| Formula | Case | Method | Remark | C_Q(¹⁷O) [MHz] |
|---|---|---|---|---|
| melt-quenched amorphous InGaZnO4 (quench rate 270 K/ps) | O atom (bonded to 3 Ga; 3.94 Å from the defect) at interstitial H (charge -1; as a hydroxyl; nearest metals In at 2.6 Å, In at 2.7 Å, Ga at 2.8 Å, In at 2.8 Å and In at 3.0 Å) | HSE06 on r2SCAN geometries | such values missed their lab check; a learned potential made the glass; metals trap two of the electrons, and in HSE06 such forms are almost never as stable as charge +1; includes a lasting rearrangement of the glass | 5.80 |